r²SCAN predicts that a substitutional Ir impurity at the Si site in α-Si3N4 (Wyckoff position 6c, coordinated by 4 N at an average distance of 1.74 Å) has a minimum Ir–N interatomic distance in charge state -2 of 2.04 Å, a Δr(Ir) from the lattice site, q = -2 of 0.48 Å, a minimum Ir–N interatomic distance in charge state -3 of 2.00 Å, a Δr(Ir) from the lattice site, q = -3 of 0.62 Å, a minimum Ir–N interatomic distance in charge state -4 of 2.04 Å and a Δr(Ir) from the lattice site, q = -4 of 0.72 Å.
HSE predicts that a substitutional Ir impurity at the Al site in AlN has a minimum Ir–N interatomic distance in charge state -4 of 2.11 Å and a Δr(Ir) from the lattice site, q = -4 of 0.58 Å.
r2SCAN+rVV10 predicts that Ir on B's site in h-BN in P63/mmc (remark: this charge state isn't settled) has a minimum Ir–N interatomic distance in charge state -2 of 2.03 Å and a Δr(Ir) from the lattice site, q = -2 of 1.04 Å.